When monoclinic LaAsTe3 in P21/m is calculated with DFT (PBE), the density is 6.348 g/cc, the mean NN distance is 2.769 Å, the unit cell dimension a is 6.036 Å, the b-axis lattice constant is 7.300 Å, the unit cell dimension c is 7.281 Å and the conventional unit-cell parameter β is 103.4 °.

We ran DFT (PBEsol) on PdP2 in C2/c (+1.5% biaxial strain in the (001) plane) and found that its strain energy is 4.764 meV atom⁻¹ and its direction-averaged in-plane stress σip (positive for tension) is 3.099 GPa.

When InGa3Te2Se2 in P3m1 is calculated with r²SCAN+D3(BJ) (remark: doubtful: the gap is so narrow that the bands may be inverted), the CBM effective mass is 0.07 mₑ.

We ran DFT (PBE) on rhombohedral Ti2O3 in R-3m (at 3 GPa) (remark: doubtful) and found that its one-third of the trace of the high-frequency dielectric tensor is 4.936. When Ti2O3 (R-3c) at ambient pressure is measured, the electronic permittivity is 31.2 (in the basal plane, IR reflectance oscillator fit).